Relaxed structures from a DFT study of these cases:
- an N vacancy with added 2 H near the interface of Si3N4 on Si(001)
- an N vacancy near the interface of Si3N4 on Si(001)

They can include metastable forms and reference structures, such as a clean host or a free molecule. Learned potentials proposed many of the starting structures, and made any amorphous part.

A periodic cell (H20N71Si163, charge +1), relaxed in r2SCAN:
254
Lattice="11.5491 0 0 0 11.5491 0 0.5542 0.4135 28.1478" pbc="T T T"
N 6.872 3.505 0.027
N 11.416 5.023 0.053
Si 6.588 8.922 0.085
H 0.119 5.987 0.239
N 6.595 10.609 0.168
N 4.047 3.925 0.451
N 4.175 0.206 0.59
Si 9.738 0.445 0.82
Si 9.951 4.54 0.966
Si 9.739 8.448 0.995
Si 2.486 3.462 1.14
Si 5.648 3.784 1.21
Si 2.817 7.723 1.333
Si 2.563 11.516 1.253
Si 5.66 11.397 1.438
Si 5.212 7.817 1.566
Si 9.984 2.364 2.225
Si 2.129 5.661 2.344
Si 9.782 6.367 2.374
Si 5.888 5.789 2.515
Si 9.635 10.194 2.496
Si 5.998 1.911 2.586
Si 2.164 9.634 2.585
Si 2.274 1.811 2.706
Si 5.714 9.663 2.952
Si 8.042 2.163 3.729
Si 0.189 6.048 3.707
Si 0.21 2.148 3.798
Si 7.878 6.042 3.771
Si 0.101 9.881 3.778
Si 3.965 5.764 3.891
Si 7.825 9.845 3.964
Si 4.148 1.931 4.062
Si 3.833 9.73 4.234
Si 0.181 4.108 5.12
Si 7.927 4.078 5.123
Si 0.162 7.922 5.146
Si 0.162 0.224 5.202
Si 7.889 0.272 5.23
Si 7.85 7.88 5.244
Si 4.04 3.927 5.31
Si 3.941 7.693 5.324
Si 3.996 0.123 5.499
Si 9.823 4.064 6.525
Si 9.802 0.184 6.606
Si 2.056 4.035 6.573
Si 6.013 4.036 6.564
Si 2.013 7.844 6.619
Si 5.923 7.838 6.599
Si 9.802 7.86 6.557
Si 2.005 0.206 6.697
Si 6.005 0.191 6.687
Si 9.798 2.156 7.922
Si 9.799 5.955 7.944
Si 2.025 2.159 7.993
Si 5.962 2.153 7.982
Si 2.039 5.936 7.97
Si 5.954 5.937 7.963
Si 2.054 9.768 7.977
Si 5.958 9.759 7.972
Si 9.793 9.772 7.953
Si 3.993 2.164 9.298
Si 7.892 2.16 9.318
Si 11.693 5.943 9.347
Si 3.994 5.966 9.291
Si 7.87 5.958 9.316
Si 7.867 9.747 9.338
Si 4.005 9.781 9.305
Si 11.67 2.16 9.354
Si 11.702 9.751 9.351
Si 3.997 0.193 10.594
Si 7.867 0.192 10.598
Si 11.701 0.181 10.622
Si 3.977 4.08 10.684
Si 7.854 4.077 10.717
Si 11.686 4.071 10.748
Si 7.85 7.831 10.742
Si 3.995 7.858 10.702
Si 11.706 7.831 10.756
Si 5.926 0.236 11.92
Si 2.084 0.217 11.958
Si 5.89 4.098 12.049
Si 9.779 11.683 11.95
Si 2.083 4.096 12.092
Si 9.764 4.084 12.097
Si 5.896 7.845 12.105
Si 9.769 7.8 12.113
Si 2.1 7.85 12.127
Si 2.115 2.121 13.346
Si 5.848 2.137 13.313
Si 9.775 2.062 13.255
Si 9.769 9.784 13.348
Si 2.064 9.876 13.341
Si 5.946 9.889 13.281
Si 2.111 5.945 13.597
Si 5.847 5.931 13.563
Si 9.764 5.935 13.599
Si 7.826 2.018 14.518
Si 11.693 2.046 14.58
Si 4.033 10.052 14.598
Si 7.836 9.772 14.675
Si 11.68 9.804 14.703
Si 3.986 2.223 14.786
Si 7.769 5.856 14.93
Si 11.73 5.938 14.978
Si 3.987 5.944 15.114
Si 4.069 8.235 15.989
Si 7.805 11.739 15.952
Si 11.624 11.75 16.008
Si 3.987 0.333 16.144
Si 7.844 3.732 16.06
Si 11.687 3.808 16.09
Si 7.737 7.9 16.137
Si 11.806 7.997 16.225
Si 3.973 3.837 16.566
H 9.595 9.817 17.184
Si 9.664 0.713 17.267
Si 9.77 3.186 17.287
Si 9.712 8.32 17.278
Si 1.958 0.281 17.403
Si 5.888 8.595 17.44
Si 2.28 8.744 17.387
Si 5.992 11.789 17.443
Si 6.16 3.218 17.636
Si 1.784 3.346 17.716
N 6.07 10.201 18.201
N 2.029 10.295 18.28
N 1.616 1.676 18.483
N 6.204 1.595 18.572
N 2.687 7.545 18.566
N 6.704 4.453 18.807
N 5.584 7.582 18.802
N 9.778 4.022 18.883
N 1.293 4.572 18.916
H 11.514 7.281 19.016
H 5.513 10.151 19.054
N 3.929 5.286 19.286
Si 4.116 6.978 19.394
H 6.391 7.32 19.356
Si 9.953 11.188 19.358
Si 1.321 7.414 19.606
Si 9.845 8.658 19.585
N 11.086 9.892 19.558
H 7.771 10.142 19.619
H 4.764 3.076 19.742
Si 8.19 4.142 19.654
Si 11.311 4.263 19.75
Si 1.23 10.182 19.847
Si 5.3 4.435 19.857
Si 0.794 1.388 20.049
N 8.681 10.076 20.096
N 10.67 0.879 20.224
Si 2.451 4.959 20.194
Si 6.34 1.716 20.372
H 10.065 1.679 20.37
N 7.71 2.729 20.621
N 0.489 2.941 20.627
N 1.645 8.787 20.63
N 1.749 6.374 20.835
N 1.597 11.567 20.837
H 4.022 10.139 20.915
N 9.314 7.767 20.991
N 8.38 5.102 21.101
N 4.184 7.18 21.192
N 10.958 5.071 21.274
H 6.066 8.339 21.44
N 6.109 0.417 21.532
N 5.706 4.945 21.454
H 6.599 5.432 21.508
Si 2.609 7.74 21.572
N 3.108 4.33 21.684
Si 9.627 6.15 21.707
Si 8.36 9.12 21.689
N 6.644 9.121 21.751
N 4.021 10.339 21.914
Si 11.264 3.474 22.034
Si 8.299 3.619 21.991
Si 4.313 5.632 22.132
Si 5.048 1.751 22.204
Si 2.709 11.464 22.239
N 3.289 1.551 22.287
N 9.776 2.772 22.337
Si 5.734 10.486 22.344
H 11.644 8.777 22.559
Si 2.569 3.066 22.753
H 11.064 11.533 22.818
N 11.35 7.948 23.065
N 0.872 2.989 23.166
N 2.456 8.063 23.157
N 9.018 9.515 23.25
N 9.328 6.409 23.434
N 8.002 3.807 23.698
N 4.287 5.88 23.841
N 2.147 10.832 23.821
N 10.934 11.489 23.827
N 8.259 0.914 23.88
N 5.497 1.941 23.885
Si 9.117 2.398 23.878
Si 9.875 8.058 23.873
N 1.413 5.752 24.045
Si 1.149 7.4 23.959
N 6.105 10.755 24.043
Si 9.275 11.067 24.216
N 3.147 3.484 24.295
H 4.463 7.891 24.264
Si 2.705 9.234 24.354
Si 6.637 0.811 24.503
H 0.66 5.231 24.492
Si 8.42 5.311 24.492
Si 2.881 5.152 24.693
N 4.335 8.788 24.723
Si 12.028 2.727 24.803
Si 0.842 11.524 24.792
N 7.073 6.288 24.879
N 10.315 2.512 25.018
Si 5.53 5.61 24.996
Si 4.501 2.753 25.067
Si 5.591 9.725 25.339
N 1.433 8.408 25.353
N 1.323 1.478 25.531
N 10.13 8.375 25.583
N 5.266 4.111 25.771
N 11.981 4.076 25.857
N 8.843 10.808 25.882
N 9.14 4.856 26.01
N 6.609 0.96 26.233
Si 10.345 3.702 26.224
N 11.931 10.697 26.164
N 3.946 1.717 26.328
N 7.006 8.812 26.305
Si 11.698 9.021 26.293
N 2.847 5.294 26.433
Si 6.788 7.048 26.448
Si 8.842 9.195 26.384
N 5.209 6.492 26.54
N 4.761 10.554 26.546
Si 5.051 0.612 27.022
Si 2.326 1.709 26.95
Si 4.465 5.033 27.049
H 4.054 10.016 27.03
Si 1.439 4.566 27.126
Si 8.034 11.907 27.075
H 10.322 3.221 27.602
Si 8.605 5.049 27.683
N 7.808 6.548 27.687
Si 12.023 11.067 27.846
N 9.07 1.317 27.909
N 2.065 3.18 27.928
H 3.001 8.321 28.047
N 2.059 11.879 28.004
H 7.767 2.951 28.134
H 8.392 7.278 28.087
N 8.864 8.964 28.087
N 11.625 9.238 28.051

A periodic cell (H20N71Si163, charge +3), relaxed in r2SCAN:
254
Lattice="11.5491 0 0 0 11.5491 0 0.5542 0.4135 28.1478" pbc="T T T"
N 6.855 3.527 0.04
N 11.405 5.019 0.105
Si 6.577 8.94 0.065
H 0.078 5.998 0.247
N 6.584 10.628 0.167
N 4.03 3.946 0.483
N 4.163 0.192 0.605
Si 9.738 0.436 0.823
Si 9.927 4.541 0.985
Si 9.731 8.453 0.971
Si 2.472 3.461 1.155
Si 5.635 3.796 1.226
Si 2.809 7.727 1.339
Si 2.55 11.516 1.262
Si 5.655 11.402 1.443
Si 5.209 7.828 1.558
Si 9.969 2.359 2.248
Si 2.119 5.669 2.365
Si 9.766 6.379 2.395
Si 5.88 5.803 2.526
Si 9.632 10.177 2.511
Si 5.992 1.917 2.597
Si 2.153 9.626 2.604
Si 2.268 1.812 2.728
Si 5.714 9.657 2.959
Si 8.035 2.159 3.743
Si 0.179 6.046 3.714
Si 0.206 2.145 3.809
Si 7.87 6.046 3.784
Si 0.089 9.88 3.787
Si 3.962 5.764 3.903
Si 7.817 9.849 3.973
Si 4.147 1.929 4.072
Si 3.829 9.739 4.239
Si 0.175 4.109 5.137
Si 7.924 4.078 5.135
Si 0.157 0.223 5.216
Si 7.891 0.272 5.245
Si 0.156 7.922 5.164
Si 4.04 3.923 5.325
Si 3.952 7.688 5.336
Si 7.849 7.881 5.261
Si 3.999 0.118 5.516
Si 9.822 4.057 6.534
Si 9.801 0.182 6.616
Si 2.059 4.031 6.582
Si 6.019 4.03 6.575
Si 5.927 7.841 6.614
Si 2.013 7.856 6.622
Si 9.799 7.862 6.569
Si 2.004 0.206 6.703
Si 6.008 0.185 6.697
Si 9.802 2.149 7.932
Si 9.802 5.951 7.949
Si 5.968 2.143 7.992
Si 2.03 2.152 8.001
Si 2.051 5.936 7.97
Si 5.958 5.928 7.972
Si 2.062 9.774 7.986
Si 5.965 9.758 7.987
Si 9.799 9.775 7.963
Si 4.001 2.157 9.301
Si 7.899 2.152 9.325
Si 11.7 5.944 9.341
Si 4.002 5.965 9.292
Si 7.881 5.954 9.32
Si 7.877 9.741 9.347
Si 4.011 9.775 9.312
Si 11.675 2.155 9.357
Si 11.704 9.748 9.357
Si 4.006 0.186 10.596
Si 7.879 0.184 10.607
Si 11.71 0.18 10.626
Si 3.987 4.072 10.677
Si 7.867 4.065 10.715
Si 11.706 4.068 10.738
Si 7.862 7.825 10.742
Si 11.719 7.829 10.749
Si 4.005 7.852 10.701
Si 5.936 0.224 11.923
Si 2.092 0.209 11.956
Si 5.904 4.095 12.038
Si 9.79 11.674 11.964
Si 2.1 4.09 12.087
Si 9.786 4.082 12.089
Si 2.11 7.834 12.12
Si 5.907 7.832 12.098
Si 9.786 7.79 12.111
Si 2.126 2.115 13.337
Si 5.869 2.132 13.299
Si 9.797 2.065 13.254
Si 2.064 9.859 13.321
Si 5.973 9.868 13.272
Si 9.787 9.767 13.352
Si 2.127 5.936 13.59
Si 5.871 5.918 13.552
Si 9.789 5.926 13.59
Si 7.84 2.027 14.517
Si 11.716 2.033 14.592
Si 4.038 10.024 14.565
Si 7.852 9.745 14.684
Si 11.703 9.776 14.71
Si 4.005 2.217 14.771
Si 7.795 5.855 14.919
Si 11.755 5.924 14.98
Si 4.012 5.934 15.1
Si 7.843 11.733 15.918
Si 4.12 8.219 15.96
Si 11.633 11.728 16.004
Si 4 0.3 16.088
Si 7.848 3.746 16.062
Si 11.678 3.799 16.098
Si 7.772 7.871 16.15
Si 11.842 7.975 16.233
Si 3.968 3.832 16.547
H 9.604 9.766 17.168
Si 9.684 0.666 17.28
Si 9.759 3.152 17.297
Si 9.753 8.274 17.308
Si 2.366 8.685 17.385
Si 5.995 11.744 17.371
Si 1.995 11.796 17.385
Si 5.899 8.556 17.457
Si 6.137 3.239 17.615
Si 1.781 3.322 17.719
N 6.068 10.17 18.156
N 2.143 10.259 18.241
N 1.624 1.646 18.465
N 6.189 1.611 18.455
N 2.771 7.447 18.546
N 5.649 7.429 18.756
H 6.825 10.126 18.849
N 9.752 3.986 18.9
N 6.631 4.391 18.885
N 1.297 4.529 18.936
H 6.43 6.804 18.928
H 11.587 7.223 18.939
N 3.979 5.116 19.388
Si 4.182 6.843 19.397
N 11.195 9.85 19.415
Si 9.965 11.093 19.366
Si 1.37 7.364 19.559
Si 9.904 8.642 19.618
Si 8.168 4.129 19.681
Si 11.299 4.237 19.762
Si 1.294 10.148 19.781
H 7.774 11.794 19.86
Si 0.776 1.358 20.027
Si 6.847 1.332 20.103
Si 5.326 4.268 20.059
N 8.834 9.979 20.091
N 10.679 0.819 20.211
Si 2.441 4.908 20.239
H 4.873 2.858 20.284
H 10.062 1.602 20.388
N 0.475 2.904 20.643
N 1.711 8.754 20.566
N 7.621 2.75 20.662
N 1.745 6.345 20.828
N 1.621 11.549 20.792
H 6.203 8.828 20.91
H 4.052 10.291 20.857
N 9.348 7.73 21.008
N 8.358 5.083 21.12
N 4.193 7.113 21.191
N 10.94 5.042 21.283
N 5.938 0.696 21.505
Si 2.625 7.71 21.542
N 5.708 4.868 21.636
H 6.559 5.43 21.641
Si 8.413 9.204 21.587
Si 9.61 6.14 21.712
N 6.671 9.31 21.678
N 3.075 4.335 21.765
N 4.026 10.418 21.872
Si 11.228 3.452 22.036
Si 8.266 3.61 22.016
Si 4.292 5.633 22.191
Si 2.657 11.455 22.207
N 3.215 1.595 22.329
N 9.742 2.748 22.346
Si 5.723 10.589 22.305
Si 4.895 1.66 22.407
H 11.613 8.76 22.491
Si 2.496 3.121 22.832
H 11.047 11.548 22.81
N 11.333 7.968 23.058
N 2.446 8.077 23.122
N 0.816 3.007 23.206
N 8.988 9.528 23.236
N 9.313 6.406 23.446
N 7.992 3.81 23.727
Si 9.845 8.073 23.843
N 2.129 10.851 23.798
N 10.915 11.515 23.821
N 8.239 0.932 23.875
N 5.471 2.025 23.936
Si 9.107 2.412 23.898
N 4.239 5.91 23.896
Si 1.133 7.426 23.932
N 6.07 10.834 24.012
N 1.38 5.778 24.074
H 4.475 7.936 24.204
Si 9.257 11.065 24.192
Si 2.695 9.245 24.322
N 3.094 3.514 24.371
Si 6.647 0.855 24.525
H 0.608 5.269 24.497
Si 8.401 5.33 24.502
Si 2.837 5.198 24.746
N 4.335 8.823 24.677
Si 11.99 2.735 24.843
Si 0.821 11.536 24.783
N 7.046 6.299 24.899
Si 5.496 5.644 25.029
N 10.282 2.519 25.062
Si 4.451 2.812 25.148
N 1.434 8.43 25.329
Si 5.582 9.758 25.302
N 1.306 1.484 25.544
N 10.12 8.392 25.565
N 5.24 4.151 25.825
N 11.954 4.082 25.898
N 8.829 10.83 25.872
N 9.117 4.884 26.03
N 6.599 0.99 26.245
N 11.921 10.705 26.157
Si 10.312 3.725 26.251
N 6.998 8.84 26.292
Si 11.688 9.026 26.267
N 3.929 1.724 26.361
Si 8.839 9.214 26.366
N 2.815 5.336 26.486
Si 6.772 7.077 26.455
N 4.758 10.569 26.529
N 5.187 6.538 26.572
Si 5.042 0.616 27.035
Si 2.299 1.712 26.967
H 4.045 10.021 26.993
Si 4.438 5.087 27.092
Si 8.035 11.92 27.072
Si 1.417 4.574 27.16
H 10.265 3.256 27.638
Si 8.579 5.078 27.694
N 7.785 6.578 27.706
Si 12.014 11.055 27.839
N 9.068 1.318 27.928
N 2.053 3.183 27.949
N 11.62 9.232 28.037
N 2.041 11.88 28.022
H 7.74 2.971 28.127
H 8.382 7.302 28.095
H 2.981 8.321 28.057
N 8.857 8.99 28.076

A periodic cell (H20N71Si163, charge +2, net moment 1 μB), relaxed in r2SCAN:
254
Lattice="11.5491 0 0 0 11.5491 0 0.5542 0.4135 28.1478" pbc="T T T"
N 6.87 3.519 0.035
N 11.419 5.042 0.065
Si 6.577 8.934 0.069
H 0.098 6.016 0.229
N 6.592 10.62 0.174
N 4.042 3.952 0.455
N 4.167 0.197 0.595
Si 9.734 0.45 0.826
Si 9.947 4.55 0.957
Si 9.727 8.463 0.984
Si 2.481 3.477 1.135
Si 5.641 3.796 1.212
Si 2.81 7.73 1.335
Si 2.554 11.526 1.253
Si 5.654 11.4 1.439
Si 5.207 7.823 1.558
Si 9.976 2.371 2.237
Si 2.122 5.67 2.353
Si 9.773 6.376 2.38
Si 5.883 5.798 2.519
Si 9.627 10.192 2.511
Si 5.991 1.917 2.588
Si 2.153 9.636 2.591
Si 2.273 1.824 2.71
Si 5.71 9.659 2.955
Si 8.036 2.163 3.734
Si 0.181 6.043 3.708
Si 0.209 2.146 3.801
Si 7.875 6.042 3.775
Si 0.091 9.879 3.783
Si 3.962 5.762 3.896
Si 7.815 9.847 3.972
Si 4.145 1.931 4.064
Si 3.825 9.733 4.234
Si 0.175 4.105 5.13
Si 7.923 4.076 5.131
Si 0.158 0.222 5.209
Si 7.886 0.273 5.239
Si 0.155 7.917 5.155
Si 4.035 3.923 5.319
Si 3.943 7.688 5.328
Si 7.848 7.877 5.253
Si 3.994 0.119 5.505
Si 9.82 4.051 6.532
Si 9.799 0.177 6.611
Si 2.053 4.024 6.582
Si 6.012 4.027 6.57
Si 2.009 7.841 6.62
Si 5.922 7.833 6.604
Si 9.798 7.853 6.565
Si 2.001 0.198 6.701
Si 6.002 0.183 6.691
Si 9.798 2.142 7.933
Si 9.798 5.943 7.948
Si 2.022 2.144 8.002
Si 5.959 2.141 7.987
Si 2.039 5.928 7.973
Si 5.95 5.926 7.967
Si 2.055 9.761 7.982
Si 5.958 9.751 7.977
Si 9.793 9.767 7.959
Si 3.993 2.146 9.304
Si 7.889 2.144 9.322
Si 7.87 5.944 9.317
Si 3.994 5.953 9.293
Si 7.868 9.733 9.341
Si 4.006 9.764 9.308
Si 11.67 2.136 9.366
Si 11.692 5.929 9.351
Si 11.7 9.735 9.357
Si 4 0.173 10.597
Si 7.866 0.175 10.602
Si 11.704 0.157 10.641
Si 3.977 4.063 10.682
Si 7.854 4.06 10.716
Si 11.692 4.051 10.749
Si 3.996 7.841 10.703
Si 7.849 7.815 10.74
Si 11.7 7.817 10.758
Si 5.927 0.207 11.927
Si 2.096 0.186 11.972
Si 5.891 4.079 12.045
Si 9.771 11.656 11.961
Si 2.09 4.071 12.097
Si 9.767 4.061 12.094
Si 2.097 7.826 12.121
Si 5.898 7.82 12.102
Si 9.763 7.78 12.119
Si 9.783 2.04 13.256
Si 5.866 2.115 13.306
Si 2.062 9.836 13.35
Si 5.959 9.854 13.285
Si 2.131 2.095 13.352
Si 9.742 9.758 13.365
Si 2.104 5.927 13.591
Si 5.856 5.907 13.56
Si 9.763 5.909 13.594
Si 7.834 1.979 14.521
Si 11.706 2.021 14.58
Si 4.046 9.985 14.602
Si 7.813 9.726 14.723
Si 11.666 9.791 14.693
Si 4.016 2.188 14.787
Si 7.775 5.802 14.93
Si 11.728 5.923 14.976
Si 3.986 5.915 15.099
Si 4.068 8.18 16.025
Si 7.793 11.715 15.971
Si 11.608 11.729 16.009
Si 3.978 0.272 16.116
Si 7.835 3.687 16.067
Si 11.688 3.791 16.08
Si 7.746 7.816 16.17
Si 11.764 7.993 16.21
Si 3.97 3.831 16.542
H 9.533 9.782 17.151
Si 9.659 0.668 17.286
Si 9.781 3.144 17.282
Si 9.7 8.298 17.327
Si 2.234 8.763 17.343
Si 1.963 0.266 17.385
Si 5.944 11.716 17.432
Si 5.897 8.477 17.497
Si 6.113 3.233 17.635
Si 1.798 3.321 17.696
N 6.038 10.096 18.213
N 2.087 10.292 18.262
N 6.092 1.638 18.511
N 1.63 1.663 18.456
N 2.584 7.566 18.536
N 6.798 4.512 18.727
N 9.829 3.998 18.874
N 1.359 4.539 18.912
H 6.801 10.082 18.903
H 11.44 7.195 18.989
N 5.637 7.354 18.997
N 4.008 5.339 19.286
Si 3.93 7.066 19.449
N 11.143 9.881 19.385
Si 9.924 11.136 19.384
Si 8.251 4.138 19.639
Si 5.687 5.413 19.614
Si 1.224 7.404 19.59
Si 9.858 8.685 19.632
H 7.809 0.312 19.729
Si 11.361 4.251 19.749
H 6.043 7.9 19.77
Si 1.23 10.182 19.805
Si 0.796 1.372 20.024
Si 6.858 1.343 20.107
N 10.687 0.856 20.189
Si 2.517 4.939 20.182
N 8.813 10.025 20.156
H 10.081 1.646 20.376
N 7.676 2.77 20.587
N 0.519 2.922 20.628
N 1.533 8.77 20.626
N 1.747 6.353 20.779
N 1.61 11.563 20.808
H 4.036 10.235 20.876
N 9.342 7.74 21.012
N 8.43 5.075 21.089
N 4.073 7.297 21.2
N 10.985 5.055 21.273
N 5.809 5.389 21.31
N 6.016 0.651 21.497
H 5.269 3.065 21.522
Si 2.487 7.752 21.584
Si 8.393 9.197 21.617
N 6.639 9.269 21.645
N 3.151 4.393 21.7
H 6.732 5.473 21.711
Si 9.653 6.148 21.706
H 6.14 8.426 21.936
N 4.027 10.422 21.88
Si 11.27 3.46 22.022
Si 8.328 3.591 21.961
Si 4.327 5.731 22.095
Si 2.701 11.509 22.218
N 3.269 1.605 22.285
Si 5.006 1.848 22.276
N 9.787 2.731 22.321
Si 5.728 10.627 22.268
H 11.625 8.788 22.577
Si 2.566 3.125 22.755
H 11.055 11.531 22.812
N 11.341 7.96 23.09
N 0.875 3.033 23.174
N 2.419 8.093 23.166
N 8.993 9.51 23.258
N 9.336 6.397 23.435
N 8.01 3.808 23.665
N 4.316 5.899 23.817
N 2.139 10.869 23.809
N 10.921 11.501 23.823
N 8.249 0.922 23.878
N 5.486 1.975 23.931
Si 9.123 2.395 23.87
Si 9.85 8.066 23.866
Si 1.131 7.429 23.996
N 6.08 10.809 24.002
N 1.42 5.784 24.054
H 4.447 7.918 24.246
Si 9.261 11.061 24.205
N 3.145 3.518 24.307
Si 2.692 9.273 24.344
Si 6.633 0.84 24.513
H 0.67 5.244 24.481
Si 8.422 5.312 24.477
Si 2.892 5.187 24.688
N 4.326 8.819 24.697
Si 12.031 2.755 24.804
Si 0.829 11.548 24.786
N 7.08 6.301 24.871
N 10.316 2.53 25.012
Si 5.535 5.634 24.996
Si 4.489 2.785 25.097
Si 5.581 9.765 25.294
N 1.437 8.443 25.375
N 1.319 1.501 25.533
N 10.123 8.387 25.585
N 5.261 4.144 25.784
N 11.971 4.1 25.864
N 8.84 10.827 25.884
N 9.12 4.853 26.007
N 6.608 0.975 26.243
Si 10.337 3.713 26.222
N 11.917 10.725 26.164
N 7.004 8.836 26.292
Si 11.683 9.047 26.291
N 3.941 1.745 26.354
N 2.846 5.328 26.434
Si 6.792 7.074 26.435
Si 8.839 9.212 26.377
N 5.209 6.527 26.532
N 4.759 10.576 26.524
Si 5.045 0.626 27.023
Si 2.314 1.73 26.955
H 4.051 10.026 26.994
Si 1.438 4.594 27.124
Si 4.462 5.073 27.053
Si 8.033 11.917 27.075
H 10.306 3.232 27.604
Si 8.594 5.063 27.674
N 7.804 6.565 27.681
Si 12.014 11.083 27.845
N 9.063 1.325 27.926
N 2.059 3.206 27.93
N 2.045 11.901 28.013
H 7.759 2.963 28.132
H 8.39 7.291 28.084
H 2.986 8.319 28.05
N 8.855 8.979 28.085
N 11.615 9.259 28.053
